Crystal, Case, Theory, Remark, Isotropic part of the ²⁵Mg hyperfine tensor [MHz], ²⁵Mg axial hyperfine parameter b (A∥ = a + 2b) [MHz]
magnesium monoxide, "O interstitial, charge +1, spin 1/2, about C2h symmetry, nucleus: Mg with 6 O at 1.97 to 2.12 Å, 2.12 Å from the atom with the most spin, mean of 2 alike", HSE06, the isotropic part lacks core polarization, 1.23, -0.48